Calculated properties

When Ba3SiI2(010) [Fddd] (10.4 Å thick) is calculated with HISS, the calculated lowest direct band-gap energy E_dir is 0.871 eV.
When Zn2AlNO2(100) [Cmc21] (9.5 Å thick) is calculated with DFT-HSE06, the calculated lowest direct band-gap energy E_dir is 3.455 eV.
When a sheet of Ag2TeI6 [P-31m] (2 layers) is calculated with HISS+SOC, the calculated lowest direct band-gap energy E_dir is 2.049 eV.
When Sr4O3F2(010) [C2/m] (3.6 Å thick) is calculated with HSEsol, the calculated lowest direct band-gap energy E_dir is 3.172 eV.
When magnesium boron nitride(0001) [P63/m] (11.2 Å thick) is calculated with DFT-HSE06, the calculated lowest direct band-gap energy E_dir is 3.264 eV.
When the (101) surface of Tl2PtCl4Br2 [I4/mmm] (17.1 Å film) is calculated with DFT-HSE06, the calculated lowest direct band-gap energy E_dir is 2.759 eV.
When TiSnSe4 [P2/c] is calculated with MGGAC, the calculated lowest direct band-gap energy E_dir is 0.672 eV.
We ran DFT-HSE06 on ZnGePAs(010) [Cc] (3.9 Å thick) and found that its calculated lowest direct band-gap energy E_dir is 1.864 eV.
We ran DFT (LDA) on a (001)-cut slab of MgCd4O5 (roughly 9 angstroms thick) and found that its calculated lowest direct band-gap energy E_dir is 0.435 eV.
Experiment gives bulk PbSe (rocksalt, Fm-3m) a smallest direct gap of 0.29 eV (300 K, direct). We ran DFT-HSE06 on lead selenide(11-20) [P63/mmc] (8.4 Å thick) and found that its calculated lowest direct band-gap energy E_dir is 1.507 eV.
We ran sX-LDA on a sheet of Sn3TeSe8 [R-3m] (1 layer) and found that its calculated lowest direct band-gap energy E_dir is 1.335 eV.
When YAgS2(100) [P2/m] (19.4 Å thick) is calculated with DFT (LDA), the calculated lowest direct band-gap energy E_dir is 1.782 eV.
When Na4SnSe4 [P-421c] is calculated with HSEsol, the calculated lowest direct band-gap energy E_dir is 2.372 eV.
We ran HISS on ScGa2AlO6 [C2/c] and found that its calculated lowest direct band-gap energy E_dir is 6.183 eV.
We ran DFT-r2SCAN on Ca2CdO3(10-10) [P-3m1] (8.8 Å thick) and found that its calculated lowest direct band-gap energy E_dir is 1.150 eV.
When MgBiO3(11-20) [R-3] (5.6 Å thick) is calculated with DFT-HSE06, the calculated lowest direct band-gap energy E_dir is 3.053 eV.
We ran HSEsol on Au2ZnAt4(101) [I-42m] (5.7 Å thick) and found that its calculated lowest direct band-gap energy E_dir is 3.093 eV.
When RbAlS2(110) [Ama2] (13.1 Å thick) is calculated with DFT-r2SCAN, the calculated lowest direct band-gap energy E_dir is 3.201 eV.
When Ga2Ge2O7 [P21/c] is calculated with DFT-PBEsol, the calculated lowest direct band-gap energy E_dir is 2.553 eV.
When MgSnO2 [Pmm2] is calculated with DFT-HSE06, the calculated lowest direct band-gap energy E_dir is 2.681 eV.
When K2PbSnAs2(11-20) [P3m1] (6.3 Å thick) is calculated with DFT-HSE06, the calculated lowest direct band-gap energy E_dir is 0.944 eV.
When monazite-type strontium selenate(001) (6.9 Å thick) is calculated with DFT-HSE06, the calculated lowest direct band-gap energy E_dir is 5.924 eV.
We ran DFT-HSE06 on Fr2ThI6 [P-3m1] and found that its calculated lowest direct band-gap energy E_dir is 4.109 eV.
We ran DFT-HSE06 on the (100) surface of In5P2AsSb2 [Imm2] (4.4 Å film) and found that its calculated lowest direct band-gap energy E_dir is 2.096 eV.